Simulation summary

compound & symmetry & functional & lowest optical phonon at the zone centre (negative if imaginary) [cm⁻¹] \\
\hline
cubic perovskite barium metasilicate & - & rigid-ion Morse (force field) & -219.4 \\
CuNiCo & I4mm, No. 107 & EAM (force field) & 165.9 \\
Ga4BPAs4 & Imm2, No. 44 & PET-MAD-S 1.6 (machine-learned potential) & 68.89 \\
ScSr2O3F & P4/nmm, No. 129 & PBEsol & 49.11 \\